Simulation summary

When Se on O's site in tetragonal BaTiO3 in P4mm (on the 1b site with 2 Ti neighbours at a mean 2.05 Å) is calculated with r2SCAN (remark: the perfect host is probably unstable at 0 K), the distance from the Se atom to its nearest neighbour, O (charge +4) is 1.79 Å, the displacement of the Se atom from the lattice site (charge +4) is 0.92 Å, the distance from the Se atom to its nearest neighbour, O (charge +2) is 1.88 Å and the displacement of the Se atom from the lattice site (charge +2) is 0.19 Å.